First-principles data

At the DFT (r2SCAN) level, orthorhombic TiCr2NbO8 (space group C222) (external pressure of 6 GPa) shows an a-axis length of 5.349 angstrom, a b lattice parameter of 9.331 angstrom, a unit-cell edge length c of 5.341 angstrom, a density ρ of 4.644 g/cm³, an average nearest-neighbor distance of 1.912 angstrom and a d_min(O–first shell) of 1.885 angstrom. At the MACE-MPA-0 (machine-learned potential) level, tetragonal V7Sn (space group I4/mmm) shows an enthalpy of formation of -0.04 eV per atom. At the SevenNet-l3i5+D3(BJ) (machine-learned potential) level, monoclinic CBr2OS (space group P21/c) (at the lattice parameters of CCl2OS) (remark: doubtful: it relaxed to a cell whose proportions differ from the given one's by over 8%) shows an incompressibility of 12 GPa. According to PET-OMat-S (machine-learned potential), tetragonal Sc2Ir4SnGe (space group P4/nmm) has a VRH shear modulus G of 75.71 GPa, a VRH Young's modulus of 199.7 GPa, a c11 of 250.1 GPa, a c12 of 156.6 GPa, a c13 of 145.9 GPa and a c33 of 255.1 GPa. According to rev-vdW-DF2, cubic Ba2CdSeO6 (space group Fm-3m) has a volume of 13.8 A^3/atom. According to rev-vdW-DF2, Hf2MoSe3Te3 (space group P3m1) has an enthalpy of formation of -0.82 eV per atom. At the hybrid DFT (HSE06) level, MnCo2B4 (space group Immm) (spins parallel) shows a computed energy band gap of 0.00 eV. At the hybrid DFT (HSE06) level, ZrAgZn (space group P-62m) (+2.4% shear strain between [0001] and [1-100]) shows a DOS within ~0.2 eV of E_F of 0.606 states/eV per atom, a ΔE vs. the undeformed cell of 1.767 meV/atom and a shearing stress (τ) of 1.257 GPa.